First-principles data

With PBEsol, we obtain for the (11-20) surface of MnFe3Ni [R3m] (8.5 Å film) (remark: doubtful) a mean nearest-neighbour (NN) spacing of 2.381 angstrom, a z_max − z_min of the slab's atomic positions of 7.586 angstrom and a shortest interatomic distance of 2.344 angstrom.
With rev-vdW-DF2, we obtain for a neutral Nb-on-Ru antisite (next to 1 Nb, 3 Ta and 4 Ti) in Ti3Ta2NbRu6 [P-3m1] (36-atom cell, from the pure elements) (remark: doubtful: it includes the strain energy of another functional's geometry) a formation energy E_f of 0.03 eV.
With r2SCAN+rVV10, we obtain for a neutral rhodium-on-lanthanum antisite defect (RhLa) in orthorhombic Co2Rh3La2B4 [Fmmm] (relative to the pure elements, supercell of 33 atoms) a formation energy E_f of 1.92 eV.
Calculations on orthorhombic ordered Ba0.75Sr0.25O [Cmmm] with HSE06 yield a bulk modulus K of 79 GPa.
With HSE06, we obtain for a neutral Ga vacancy in Sc4Rh2PtGa [R-3m] (32-atom cell, from the pure elements) (remark: doubtful: it includes the strain energy of another functional's geometry) a formation energy E_f of 1.21 eV.
Calculations on a neutral aluminum-on-calcium antisite defect (AlCa) in tetragonal Al4Ag3MgCa2 [P-4m2] (relative to the pure elements, supercell of 30 atoms) with PET-MAD-S 1.6 (machine-learned potential) yield a formation energy E_f of 1.48 eV.
With r2SCAN, we obtain for the (001) facet of tetragonal Ti2Ge [I4/mmm] (7.1 Å thin film) a surface energy of 1.64 J/m2.
With optB88-vdW, we obtain for tetragonal PbSnCd2P4 [I-4] a cell volume per atom of 27.5 Å³ per atom.
With MGGAC, we obtain for the (001) surface of AuAl8 [I4/mmm] (8.0 Å film) a WF of 4.59 eV.
With mBEEF, we obtain for a neutral antimony-on-indium antisite defect (SbIn) (site 3 of 6) in monoclinic ordered In0.75Ga0.25As0.875Sb0.125 [Cm] (relative to the pure elements, supercell of 48 atoms) (remark: doubtful: it includes the strain energy of another functional's geometry) a formation energy E_f of 1.98 eV.
Calculations on the neutral bismuth vacancy (VBi) (site 2 of 3) in orthorhombic Bi8Zn3La4 [Fmm2] (30-atom supercell) with r2SCAN yield a calculated gap between the highest occupied and lowest unoccupied levels of 0.000 eV.
Calculations on neutral interstitial oxygen (O_i) in orthorhombic Hf3SiC [Cmcm] (30-atom supercell) with r2SCAN yield a density of states within about 0.4 eV of the Fermi energy of 0.450 states/eV per atom.
With r2SCAN, we obtain for the (010) facet of monoclinic Al6Cu2NiPt [Cm] (6.2 Å thin film) a WF of 4.74 eV.
Calculations on the (110) facet of tetragonal PtRhRu2 [P4mm] (3.8 Å thin film) with r2SCAN yield a surface energy of 2.70 J/m2.
Calculations on the (001) facet of orthorhombic ordered Ga0.2Al0.8N [Immm] (14.4 Å thin film) with TASK yield an ionization potential (IP) of 4.41 eV.
With r2SCAN, we obtain for Sr4Mg5La [P4/mmm] a unit cell dimension a of 4.123 angstrom, a cell parameter along the c axis of 21.01 angstrom, a ρ of 2.840 g/cm^3, a mean nearest-neighbour (NN) spacing of 3.571 angstrom and a shortest interatomic distance of 3.458 angstrom.
Calculations on monoclinic Au2Ni [C2/m] with EAM (force field) yield a lowest zone-center optical phonon frequency (negative if imaginary) of 49.88 1/cm.
Calculations on the (100) surface of MgPbS2 [C2/m] (5.6 Å film) with r2SCAN+rVV10 (remark: doubtful: it includes the strain energy of another functional's geometry) yield a surface energy of 0.32 J/m2.
With AM05, we obtain for the (001) facet of orthorhombic In2NiCa [Cmcm] (11.3 Å thin film) (remark: doubtful: it includes the strain energy of another functional's geometry) a surface energy of 1.24 J/m2.
With rev-vdW-DF2, we obtain for the (110) facet of tetragonal ZnIr2V [P4/mmm] (5.9 Å thin film) a WF of 5.21 eV.
Calculations on orthorhombic AlPd2Ba [Pmmn] with r2SCAN yield a density of states within about 0.2 eV of the Fermi energy of 0.346 states/eV per atom.
With PET-MAD-S 1.6 (machine-learned potential), we obtain for tellurium incorporated on the bromine sublattice (TeBr) in trigonal Ac2PH2Br [P-3m1] (substituted fraction x = 1/4) a ΔE_sub of 0.89 eV.
Calculations on L12 Rh3Ta [Pm-3m] with PBEsol+DMFT yield a highest long-lived on-site d-electron moment in the paramagnetic (PM) phase of 0.050 Bohr magnetons and a highest instantaneous on-site magnetic moment of the d electrons of 1.263 Bohr magnetons.
Calculations on neutral interstitial oxygen (O_i) in tetragonal Bi2AuCa [P4/nmm] (relative to the pure elements, supercell of 32 atoms) with r2SCAN yield a formation energy E_f of -2.03 eV.